Simulation summary

| compound | system | method | d_TS(Mo–Ge) of the bond formed in the reaction [Å] | d_TS(Cl–Ge) of the bond formed in the reaction [Å] | d_TS(Mo–Cl) of the bond cleaved in the reaction [Å] | lower bound for the imaginary normal-mode frequency of the first-order saddle point [1/cm] |
|---|---|---|---|---|---|---|
| Ge(100)-(2×1):H with one H per dimer atom | reaction MoCl5 → MoCl4* + Cl*, 1.28 nm² surface unit cell | r²SCAN+rVV10 | 2.99 | 2.46 | 2.59 | 106 |